DFT results

## In₆P₃NSb₂ (P3m1)
PBEsol results
calculated electronic band gap: 0.00 eV